Computed values

compound, space group, case, method, remark, result, observed
Ta4NbP5, P-6m2, -, PET-MAD-S 1.6 (machine-learned potential), -, elastic constant C44 163.4 GPa; Poisson's ratio (Hill average) 0.224; longitudinal speed of sound in a polycrystal 5.538 km/s; transverse speed of sound in a polycrystal 3.301 km/s; elastic Debye temperature 433.9 K, -
CoPt2Ni2Si4, #156, +0.5% strain applied along the [0001] axis, SevenNet-0 (machine-learned potential), -, "energy relative to the unstrained cell 0.181 meV/atom; uniaxial stress, positive in tension 0.795 GPa", -
MgY2Ge2, #127, -, LDA (VWN), -, density of states within about 0.2 eV of the Fermi level 0.293 states/eV per atom, -
Cs2Pb2Cl3Br3, P-4m2, -, PET-OMAD-S (machine-learned potential), without LO-TO splitting, top optical phonon 214 cm-1, -
IrNiGeSi, #31, -, r2SCAN, doubtful: it includes the strain energy of another functional's geometry, energy of formation -0.49 eV/atom, -
WP, #109, -, PBEsol, -, lattice constant a 3.210 Å; lattice constant c 11.11 Å; density 12.47 g/cm³; mean distance to the nearest neighbour 2.447 Å; shortest distance from W to its first shell of neighbours 2.447 Å; longest distance from W to its first shell of neighbours 2.458 Å, "WP (MnP-type, Pnma): density = 12.3 g/cm³"
LaZnPO, P4/nmm, -0.5% biaxial strain in the (100) plane, PET-OMAD-S (machine-learned potential), without LO-TO splitting, top optical phonon 405 cm-1, -
C40 TaSi2, -, -1.5% strain applied along the [1-100] axis, PBEsol, -, calculated band gap 0.00 eV, "unstrained TaSi2 (P6222): band gap = 0 eV (a metal, no gap)"
Mg2ZrTiO6, I4mm, -, LDA, doubtful, hole mass (harmonic mean over directions) 1.461 m_e, -
PbCaHf2O6, #123, -, PBE, -, mean electron mass 0.63 m_e, -
ordered Mg0.5Zn0.5Se, #227, -, PBE0, doubtful: it includes the strain energy of another functional's geometry, energy relative to the R-3m order -0.009 meV/atom, -
ordered Ge1.5Si1.5N4, #6, -, GLLB-SC, -, mean electron mass 0.36 m_e, -